First-principles data

Mn3Al2Si3O12 (space group Ia-3d)
functional: r²SCAN0
calculated VBM–CBM gap: 6.8 eV

potassium palladium selenide K₂PdSe₁₀ (space group Pbam, orthorhombic), at the r2SCAN+rVV10 geometry
functional: B3LYP
remark: it relaxed far from the starting structure
calculated VBM–CBM gap: 2.0 eV